Computed values

We ran HSE06 on interstitial Rh (Rh_{i}) in zinc-blende GaAs (net spin 1 μB at charge 0 and 0 μB at charge -1) (remark: such values missed their lab check) and found that its Franck–Condon shift dFC in charge state 0, from the geometry of charge state -1 is 0.37 eV and its Franck–Condon shift dFC in charge state -1, from the geometry of charge state 0 is 0.48 eV. When interstitial H in zinc-blende AlAs in F-43m (net spin 1 μB at charge 0 and 0 μB at charge -1) is calculated with HSE06 (remark: one charge is never the lowest (negative U); from an extrapolated curve; such values missed their lab check), the Franck–Condon shift dFC in charge state 0, from the geometry of charge state -1 is 0.61 eV and the SHR in charge state 0, from the geometry of charge state -1 is 29. We ran HISS on Ca on Al's site next to interstitial H in wurtzite AlN in P63mc (net spin 0 μB at charge 0 and 1 μB at charge -1, in a metastable form at charge -1) (remark: one charge is never the lowest (negative U); from an extrapolated curve; such values missed their lab check) and found that its Franck–Condon shift dFC in charge state -1, from the geometry of charge state 0 is 1.98 eV. When Ni on In's site in zinc-blende InP in F-43m (net spin 3 μB at charge 0 and 2 μB at charge -1) is calculated with HSE06 (remark: such values missed their lab check), the Franck–Condon shift dFC in charge state 0, from the geometry of charge state -1 is 0.16 eV, the SHR in charge state 0, from the geometry of charge state -1 is 9.1, the effective vibrational quantum ħΩ at charge 0 along the generalized coordinate Q between charge states 0 and -1 is 16 meV, the Franck–Condon shift dFC in charge state -1, from the geometry of charge state 0 is 0.18 eV, the SHR in charge state -1, from the geometry of charge state 0 is 9.9 and the effective vibrational quantum ħΩ at charge -1 along the generalized coordinate Q between charge states 0 and -1 is 17 meV. When the vacancy–Ag complex (V_{Zn}–Ag_{Zn}) in B4 ZnO (net spin 1 μB at charge 0 and 0 μB at charge -1) is calculated with HISS (remark: a lower electronic state was found; such values missed their lab check), the Franck–Condon shift dFC in charge state 0, from the geometry of charge state -1 is 0.93 eV, the SHR in charge state 0, from the geometry of charge state -1 is 28, the effective vibrational quantum ħΩ at charge 0 along the generalized coordinate Q between charge states 0 and -1 is 29 meV, the Franck–Condon shift dFC in charge state -1, from the geometry of charge state 0 is 1.09 eV, the SHR in charge state -1, from the geometry of charge state 0 is 28 and the effective vibrational quantum ħΩ at charge -1 along the generalized coordinate Q between charge states 0 and -1 is 36 meV. We ran HISS on the H–vacancy complex (H_{i}–V_{O}) in ordered Hf0.5Zr0.5O2 in Pc, monoclinic (on the O site with 2 Hf + 1 Zr neighbours at a mean 2.11 Å, net spin 1 μB at charge +2 and 0 μB at charge +1, in a metastable form at charge +1) (remark: one charge is never the lowest (negative U); the pair isn't bound at some charges; such values missed their lab check) and found that its Franck–Condon shift dFC in charge state +2, from the geometry of charge state +1 is 1.04 eV, its SHR in charge state +2, from the geometry of charge state +1 is 31, its effective vibrational quantum ħΩ at charge +2 along the generalized coordinate Q between charge states +2 and +1 is 27 meV, its Franck–Condon shift dFC in charge state +1, from the geometry of charge state +2 is 0.95 eV, its SHR in charge state +1, from the geometry of charge state +2 is 29 and its effective vibrational quantum ħΩ at charge +1 along the generalized coordinate Q between charge states +2 and +1 is 26 meV. We ran HSE06 on Au on Si's site next to interstitial Na in diamond cubic Si in Fd-3m (net spin 1 μB at charge +1 and 0 μB at charge 0) (remark: the spin is unsure; such values missed their lab check) and found that its Franck–Condon shift dFC in charge state +1, from the geometry of charge state 0 is 0.12 eV, its SHR in charge state +1, from the geometry of charge state 0 is 6.3, its effective vibrational quantum ħΩ at charge +1 along the generalized coordinate Q between charge states +1 and 0 is 20 meV, its Franck–Condon shift dFC in charge state 0, from the geometry of charge state +1 is 0.12 eV, its SHR in charge state 0, from the geometry of charge state +1 is 6.3 and its effective vibrational quantum ħΩ at charge 0 along the generalized coordinate Q between charge states +1 and 0 is 20 meV. We ran DD-r²SCAN on Be on Si's site next to Ti on Si's site in 4H-SiC in P63mc (on the hexagonal site of Si and the quasi-cubic site of Si, net spin 2 μB at charge 0 and 1 μB at charge -1) (remark: the spin is unsure; such values missed their lab check) and found that its Franck–Condon shift dFC in charge state 0, from the geometry of charge state -1 is 0.34 eV, its SHR in charge state 0, from the geometry of charge state -1 is 6.5, its effective vibrational quantum ħΩ at charge 0 along the generalized coordinate Q between charge states 0 and -1 is 44 meV, its Franck–Condon shift dFC in charge state -1, from the geometry of charge state 0 is 0.55 eV, its SHR in charge state -1, from the geometry of charge state 0 is 7.2 and its effective vibrational quantum ħΩ at charge -1 along the generalized coordinate Q between charge states 0 and -1 is 72 meV. We ran DD-r²SCAN on Ta on Zr's site in monoclinic ZrO2 in P21/c (net spin 0 μB at charge +1 and 1 μB at charge 0) (remark: such values missed their lab check) and found that its Franck–Condon shift dFC in charge state +1, from the geometry of charge state 0 is 0.89 eV, its SHR in charge state +1, from the geometry of charge state 0 is 14, its effective vibrational quantum ħΩ at charge +1 along the generalized coordinate Q between charge states +1 and 0 is 58 meV, its Franck–Condon shift dFC in charge state 0, from the geometry of charge state +1 is 0.81 eV, its SHR in charge state 0, from the geometry of charge state +1 is 13 and its effective vibrational quantum ħΩ at charge 0 along the generalized coordinate Q between charge states +1 and 0 is 55 meV. We ran DD-r²SCAN on Ni on Mg's site in MgO in Fm-3m (net spin 2 μB at charge 0 and 1 μB at charge -1) (remark: such values missed their lab check) and found that its Franck–Condon shift dFC in charge state 0, from the geometry of charge state -1 is 1.46 eV, its SHR in charge state 0, from the geometry of charge state -1 is 20, its effective vibrational quantum ħΩ at charge 0 along the generalized coordinate Q between charge states 0 and -1 is 68 meV, its Franck–Condon shift dFC in charge state -1, from the geometry of charge state 0 is 1.49 eV, its SHR in charge state -1, from the geometry of charge state 0 is 20 and its effective vibrational quantum ħΩ at charge -1 along the generalized coordinate Q between charge states 0 and -1 is 68 meV. When the O–Hf complex (O_{i}–Hf_{In}) in InGaZnO4 in P2/m, monoclinic (with its cations ordered, on the In site with 6 O neighbours at a mean 2.19 Å, net spin 0 μB at charge +1 and 1 μB at charge 0, in a metastable form at charge +1) is calculated with r²SCAN (remark: a lower electronic state was found; one charge is never the lowest (negative U); such values missed their lab check), the Franck–Condon shift dFC in charge state +1, from the geometry of charge state 0 is 1.87 eV, the SHR in charge state +1, from the geometry of charge state 0 is 39, the effective vibrational quantum ħΩ at charge +1 along the generalized coordinate Q between charge states +1 and 0 is 46 meV and the effective vibrational quantum ħΩ at charge 0 along the generalized coordinate Q between charge states +1 and 0 is 31 meV. We ran HSE06 on the Ta–Ba complex (Ta_{Hf}–Ba_{Hf}) in m-HfO2 (net spin 1 μB at charge 0 and 0 μB at charge -1, in a metastable form at charge -1) (remark: one charge is never the lowest (negative U); such values missed their lab check) and found that its Franck–Condon shift dFC in charge state 0, from the geometry of charge state -1 is 1.21 eV, its SHR in charge state 0, from the geometry of charge state -1 is 49, its effective vibrational quantum ħΩ at charge 0 along the generalized coordinate Q between charge states 0 and -1 is 20 meV, its Franck–Condon shift dFC in charge state -1, from the geometry of charge state 0 is 1.63 eV, its SHR in charge state -1, from the geometry of charge state 0 is 64 and its effective vibrational quantum ħΩ at charge -1 along the generalized coordinate Q between charge states 0 and -1 is 22 meV.